crystal & symmetry & method & lowest q = 0 optical phonon frequency ν_opt (minus sign if imaginary) [cm^-1] \\
\hline
Cs2CuAlCl6 & P-3m1 & PET-OMAD-S (machine-learned potential) & 18.70 \\
hexagonal RbTe2Tl & No. 194 & PET-OMat-S (machine-learned potential) & 15.70 \\